r2SCAN gives C at the Σ5 (210)[001] symmetric tilt grain boundary in bcc W (one solute atom per 0.90 nm²) (remark: this method missed its lab check) an impurity segregation energy at the preferred site with respect to an interstitial position in bulk W (negative = exothermic) of -2.87 eV. r2SCAN + T-matrix predicts that a calcium substitutional in alpha-Ge (charge -2, Ca relaxed off the site, like an interstitial beside a vacancy) (remark: not checked against measurements) has a lowest phonon scattering resonance frequency (sharp or broad) from phase-shift analysis of 1.5 THz. DD-r2SCAN predicts that an oxygen substitutional in diamond cubic Si (Fd-3m) (net spin 1 μB at charge +1 and 0 μB at charge 0) (remark: it has rearranged away from the named sites; a lower electronic state was found; from an extrapolated curve; such barriers missed their lab check, and real ones can be far lower) has a Marcus barrier for hole capture in charge state 0 of 0.06 eV. ωB97M-V/C-PCM//B3LYP-D4 gives the aqueous oxidation of the Si-Si bond of SiH2(OH)-SiH3 (a cluster model of silicon) by H2O2 with NH3 (3 further explicit waters, etchant at 1 mol/L, its parts already together, multistep oxidation) (remark: this method missed its lab check) a Gibbs free energy of activation ΔG‡ at 25 °C for the greatest climb from the reactants or any previously reached minimum of 54.9 kJ/mol and a log10 k (Eyring, per bond, k in s⁻¹, 25 °C, 1 M preassociated etchant) of 3.2. HSE06 gives wurtzite GaN with Ca on 4.17% of the cation sites and Ge on 4.17% of the cation sites (stress-free, one quasi-random Ga44Ca2Ge2N48 cell, single domain) (remark: the same calculation in r2SCAN+rVV10 missed its lab check) a d33 of 3.0 pm/V, a d31 of -1.5 pm/V, a d15 of -3.3 pm/V and a substrate-clamped piezoelectric response d33,f along c of 2.15 pm/V. HSE06 on r2SCAN geometries gives an O atom (bonded to 1 In and 3 Zn; 3.62 Å from the defect) at interstitial H (charge -1; as H on metal; nearest metals Ga at 1.6 Å, Zn at 2.4 Å, Ga at 2.8 Å, Zn at 2.9 Å and Ga at 3.0 Å) in amorphous In-Ga-Zn oxide (In:Ga:Zn = 1:4:1) (remark: such values missed their lab check; a learned potential made the glass; usually not the lowest form at this charge) a NQCC C_Q for ¹⁷O of 2.24 MHz. HSE06 on r2SCAN geometries gives an O atom (neighbours Ga at 1.87 Å (which has 4 O), In at 2.13 Å (4 O), In at 2.28 Å (6 O), In at 2.40 Å (6 O); H at 2.15 Å; 2.15 Å from the defect) at an O vacancy with one H 2.2 Å away (charge -1; as H on metal; the missing O was bonded to 2 In and 2 Ga; the metals nearest to the vacant site are In at 1.5 Å, Zn at 1.7 Å, In at 2.3 Å, Ga at 2.8 Å and Ga at 3.7 Å) in amorphous oxide with a metal composition of In:Ga:Zn = 4:2:3 (remark: such values missed their lab check; a learned potential made the glass; metals trap two of the electrons, and in HSE06 such forms are almost never as stable as charge +1) a NQCC C_Q for ¹⁷O of 3.65 MHz and a quadrupolar asymmetry parameter ηQ of 0.83. TASK predicts that an O vacancy with added N near the interface of amorphous HfO2 on amorphous SiO2 (1.2 Å into the amorphous HfO2 from interface 1) (remark: one site in one model; a metastable level in HSE06; includes a wider rearrangement of the stack; an unsure charge correction; the same calculation in HSE06 missed its lab check) has a trap energy ET − EV for the +3/+2 transition, with respect to the a-HfO₂ valence band of 0.89 eV. HSE06 predicts that an As-vacancy defect near the interface of pseudomorphically strained In₀.₅Ga₀.₅As on InP(001) (3.7 Å into the In0.5Ga0.5As from interface 1, at a site bonded to 2 Ga + 2 In) (remark: one site in one model; this method missed its lab check) has an isotropic hyperfine coupling constant A_iso of the 69Ga nucleus with the most spin density, charge state -2 of 892.1 MHz. HSE06-D3(BJ)//r2SCAN+rVV10 gives the reaction Hf(NMe2)2* + 2 F* → HfF2(NMe2)2(g) at the added Hf atom (originally bonded to 6 F) on (100) surface of HfF₄ with one extra HfF₄ unit (1.52 nm² cell) (remark: not checked against measurements) an E_des(etch product) of 2.06 eV. B3LYP-D4/C-PCM predicts that the fifth transition state in the aqueous cleavage of the Si-N bond of Si(OSiH3)2(NH2)-NHSiH3 (a cluster model of silicon oxynitride) by F⁻ with NH4⁺ (3 further explicit waters, etchant at 1 mol/L, its parts already together, associative path; at this point: H transfer) has a distance between the central Si and the leaving N of 1.883 Å and an imaginary-mode frequency νi (magnitude) of 1082 cm^-1. r2SCAN+rVV10 gives O adsorbed on clean RuAl(110), coverage 4.0 nm⁻² (1.00 nm² cell) (remark: a rebuilt layer, which a real surface needn't reach; r2SCAN+rVV10's magnetism here may be an artefact) a q_O from Bader charge analysis, averaged over added O with 3 Al in the first coordination shell of -1.81 e and a d_O-Al (avg.), added O bound to 3 Al of 1.840 Å.